Simulation summary

[phonons alone in PBEsol, at 300 K] ZrYB4 (P6/mmm, No. 191): electron mean free path at 300 K = 16.4 nm